Calculated properties

Crystal & Symmetry & System & Theory & Average volume per atom [Å^3/atom] \\
\hline
AlHfC2 & P4/mmm & uniaxial strain ε = -1.2% along [001] & HISS & 11.3 \\
Sr4GeS5 & I4 & - & optB88-vdW & 26.8 \\